First-principles data

Formula	Case	Theory	Remark	Result
P21/c HfO2 with 6.25% of the cations replaced by Ti	fully relaxed Hf30Ti2O64 supercell, one special quasi-random structure	r2SCAN	not checked against measurements	shortest pseudocubic lattice parameter 5.096 Å; intermediate pseudocubic lattice parameter 5.163 Å; longest pseudocubic axis 5.286 Å
β-Si3N4(0001) with 6.0 NH2 and 6.0 NH per nm²	recoil ejection of Si(NH2) from the surface, kick along the outward normal to the group Si(NH2) as a whole, which has 3 Si-N bonds to the surface and whose Si lies 2.27 Å below the highest atom, 1.50 nm² cell at 0 K	r²SCAN molecular dynamics	not checked against measurements	residual outward E_trans of escaped Si(NH2) (est., E_recoil = 22.62 eV) 2.58 eV
reaction Mo(CH2CHCH2)Cp(CO)2* → Mo(CH2CHCH2)(CO)2* + (Cp)* on Mo(110) precovered with 11.4 H per nm²	slab area 1.75 × 10⁻¹⁴ cm² per cell	optB88-vdW//rev-vdW-DF2	the same calculation in rev-vdW-DF2 missed its lab check on clean surfaces' barriers; an adsorbed state may be short-lived; a lower path may have been missed; only an estimate, as no saddle converged; DFT didn't follow the whole path	activation barrier relative to the adsorbed reactant 3.52 eV
N-covered Ge(100) at 6.3 N atoms/nm², starting from the clean p(2×2) buckled-dimer surface	periodic surface cell, 1.28 nm² in area	r²SCAN+rVV10	a rebuilt layer, which a real surface needn't reach	Bader charge averaged over added nitrogen atoms that each bind 3 Ge and sit over 0.6 Å below one or more of those -1.56 e; average bond distance r(N–Ge) for added N located more than 0.6 Å below the topmost of its 3 bonded Ge 1.881 Å
hydroxylated monoclinic ZrO2(-111), with 4.5 bridging OH per nm², after adsorbing 6.0 HF per nm²	removal of one surface atom as ZrF4(g), 1.33 nm² cell	HSE06//r²SCAN+rVV10	not checked against measurements; a rebuilt layer, which a real surface needn't reach; an upper bound	energy of removal at the most favourable site found, using surface ligands where any are needed 4.44 eV
hydroxylated wurtzite ZnO(10-10), with 3.0 terminal OH, 3.0 bridging OH and 3.0 H2O per nm²	surface O atom (bonded to 4 Zn; 2.6 Å below the surface's top heavy atom; one of 8 alike)	r²SCAN on r²SCAN+rVV10 geometries	-	O Bader charge (ground state) -1.28 e; net Bader charge of the core-ionized oxygen atom, core-hole charge included -0.81 e; initial-state O 1s CLS range over like atoms (max − min) 0.18 eV
orthorhombic (Pca2_1) HfO2(111) ferroelectric capacitor with W-terminated WN(0001) electrodes at zero bias	6 cation layers thick, NiAs-type WN strained to match the film, abrupt interfaces, single domain, polarization referenced to cubic fluorite	r²SCAN+rVV10	this method missed its lab check; the electrode is strained by up to 5.0%; includes any change in the interface's bonding	electron barrier change ΔΦn upon polarization switching (away from the electrode minus toward it) -0.72 eV; Φn(P away from electrode) − Φn(P toward electrode), scaled to a thick film -0.56 eV; effective interfacial screening length -0.078 Å
Mo(NH)Br2* dissociation to MoBr2* + NH* on β-Mo2N(001) (Mo/N termination)	-	RPBE//rev-vdW-DF2	this method puts whole depositions too far uphill	reaction energy E_rxn, non-interacting separate adsorbates -0.22 eV
single gas-phase pair of neutral N and Kr atoms	spin treatment: unrestricted, state: lowest found	scalar-relativistic r²SCAN	-	net number of unpaired spins at a separation of 0.125 Å 1; net number of unpaired spins at a separation of 0.15 Å 1; net number of unpaired spins at a separation of 0.2 Å 1; net number of unpaired spins at a separation of 0.25 Å 1; net number of unpaired spins at a separation of 0.4 Å 1; net number of unpaired spins at a separation of 0.45 Å 1
reaction SiI2OH* → SiIOH* + I* on CsCl-type RuSi(110)	-	non-spin-polarized r²SCAN+rVV10//rev-vdW-DF2 in VASP	the same calculation in rev-vdW-DF2 missed its lab check; these minima needn't be the lowest	Ea (forward, from the last local minimum before the TS) 0.177 eV; reverse activation barrier from the local minimum immediately after the transition state 0.016 eV
In-Ga-O in the amorphous phase (In:Ga at. ratio 1:1)	O atom (bonded to 2 In and 2 Ga; 3.70 Å from the defect) at interstitial H (charge -1; as H on metal; nearest metals Ga at 1.8 Å, In at 2.0 Å, In at 2.7 Å, In at 3.1 Å and In at 3.4 Å)	r2SCAN	such values missed their lab check; a learned potential made the glass; usually not the lowest form at this charge; includes a lasting rearrangement of the glass	NQCC C_Q for ¹⁷O 2.45 MHz; quadrupolar asymmetry parameter ηQ 0.49
InGaZnO4 in the amorphous phase	Zn atom (neighbours O at 1.97, 2.09, 2.13 and 2.16 Å; H at 1.65 Å; nearest metal Zn at 3.03 Å; 1.65 Å from the defect) at an O vacancy holding one H (charge +1; as H on metal; the missing O was bonded to 2 Ga and 1 Zn; nearest metals Zn at 2.2 Å, Ga at 2.2 Å, Ga at 2.4 Å, Zn at 2.8 Å and Ga at 3.2 Å)	HSE06 on r²SCAN geometries	such values missed their lab check; a learned potential made the glass	⁶⁷Zn quadrupolar coupling constant C_Q -8.4 MHz; quadrupolar asymmetry parameter ηQ 0.43
isolated slab with 6 metal-atom layers built from bulk ferroelectric Pca21 Hf0.5Zr0.5O2 in the (010) orientation	polar axis: c, cation order: alternating Hf/Zr planes, cell: 1×2, adsorbates: none	r²SCAN on r²SCAN+rVV10 geometries	not checked against measurements	relative energy of the parent bulk polymorph, referenced to bulk monoclinic P21/c 54.6 meV per cation
nitrogen substituting for oxygen in amorphous indium gallium zinc oxide (In:Ga:Zn = 1:2:1)	O site originally coordinated by three Ga atoms at 1.88, 1.93 and 1.98 Å	HSE06	a learned potential made the glass; not checked against measurements, and a related check on crystals missed; a single hole may be bound too weakly; one site in one model; includes a lasting rearrangement of the glass	transition level ε(−/0) measured down from the CBM 1.23 eV; transition level ε(−/0) measured from the VBM 1.44 eV
the gas-phase dissociative ionization e⁻ + BHMe → BH⁺ + CH3 + 2 e⁻	-	PBE0-D3(BJ)//ωB97X-D3(BJ)	not checked against measurements	thermodynamic threshold energy at 0 K 13.42 eV
non-crystalline In–Ga–Zn oxide with [In]:[Ga]:[Zn] = 5:1:6	Zn atom (bonded to 4 O; 3.93 Å from the defect) at interstitial H (charge +1; as a hydroxyl; nearest metals Zn at 2.3 Å, In at 2.4 Å, In at 2.5 Å, Zn at 2.6 Å and In at 3.0 Å)	r2SCAN	not checked against measurements; a learned potential made the glass; without the cell's charged background, about 0.2 eV higher per unit of positive charge; with the core hole its sign may differ	ΔEB(Zn 1s, initial state) with respect to the pristine-film Zn average 0.19 eV; ΔEB(Zn 1s, initial state) with respect to the same site in the defect-free cell 0.06 eV
solid Nd(C12H22NO2)3 (C12H22NO2 has SMILES CCC(C=C([O-])C(C)(C)C)=NCCOC)	crystalline molecular solid, P-1 symmetry, primitive-cell Z = 2	r²SCAN-D4//rev-vdW-DF2	the same calculation in rev-vdW-DF2 missed its lab check on differences between like compounds	energy of sublimation in the static-lattice approximation 160.3 kJ/mol; enthalpy of sublimation at 298 K, estimated as the static sublimation energy minus 2RT 155.4 kJ/mol; D4 dispersion contribution to the static sublimation energy 121.2 kJ/mol
Be/Ti co-substituted wurtzite GaN with cation-site fractions of 16.7% Be and 16.7% Ti	fully relaxed Ga32Be8Ti8N48 supercell, one special quasi-random structure	LDA	not checked against measurements	longitudinal sound velocity v33^D 7.74 km s⁻¹
the reaction MoO2Br2* → MoO2Br* + Br* on Si-terminated Mo3Si(110)	-	harmonic transition-state theory on optB88-vdW//rev-vdW-DF2	the same calculation in rev-vdW-DF2 missed its lab check on barriers; it probably has a faster way to split	log10 of the rate constant of the forward reaction in s⁻¹ at 200 °C 8.2; log10 of the rate constant of the forward reaction in s⁻¹ at 300 °C 9.0; log10 of the rate constant of the forward reaction in s⁻¹ at 400 °C 9.7; 300 °C reverse rate constant per site at unit coverages, log10(k/s⁻¹) 8.8; log₁₀ of the surface reaction probability per collision from the gas phase at 300 °C 0.0
amorphous SiO2 surface with OH at an areal density of 4.1 nm⁻²	C atom (in a molecule with no bond to the surface; bonded to H and 2 C; one of 3 alike) of intact adsorbed pyridine, surface coverage 0.69 nm⁻²	HSE06 ΔSCF on r²SCAN+rVV10 geometries	not checked against measurements; one small patch, and a learned potential made the glass; the surface is metastable, as it has a lower form	core-level C 1s binding-energy shift (relative to C bonded to H and 2 C in gaseous pyridine, 1.39 and 1.39 Å from its heavy neighbours) -0.15 eV
gaseous Cu(NMe2)	name: (dimethylamido)copper	binary-encounter-Bethe (BEB) theory on Hartree-Fock orbitals with an ωB97M-V threshold	not checked against measurements; Hartree-Fock's electronic state may differ from DFT's	peak electron-impact total ionization cross section (TICS) 11.3 Å²; electron energy E_max at peak ionization cross section 87 eV
ZnO in the NaCl (B1) structure containing 25% sodium and 25% gallium on the metal sites	fully relaxed Zn24Na12Ga12O48 supercell, one special quasi-random structure	r²SCAN+rVV10	-	Q_Bader(Zn), mean 1.32 e; Q_Bader(Ga), mean 1.95 e; Q_Bader(Na), mean 0.85 e; Q_Bader(O), mean -1.36 e
non-crystalline In–Ga–Zn oxide with [In]:[Ga]:[Zn] = 3:1:2	O atom (neighbours Zn at 1.94 Å (which has 4 O), In at 2.16 Å (7 O), In at 2.20 Å (6 O), In at 2.20 Å (7 O); 3.12 Å from the defect) at an O vacancy holding one H (charge +1; as H on metal; the missing O was bonded to 2 In, 1 Ga and 1 Zn; nearest metals Zn at 1.8 Å, In at 2.0 Å, In at 2.1 Å, Ga at 2.8 Å and Ga at 3.5 Å)	HSE06 ΔSCF on r²SCAN geometries	not checked against measurements; a learned potential made the glass; without the cell's charged background, about 0.2 eV higher per unit of positive charge	core-electron binding energy shift ΔCEBE of O 1s from the O mean in the defect-free film -0.41 eV
wurtzite AlN with B on 12.5% of the cation sites and La on 12.5% of the cation sites	stress-free, one quasi-random Al36B6La6N48 cell, single domain	LDA	not checked against measurements	piezoelectric constant e33 1.80 C/m²; piezoelectric constant e31 0.01 C/m²; piezoelectric constant e15 -0.78 C/m²; e31,f -0.70 C/m²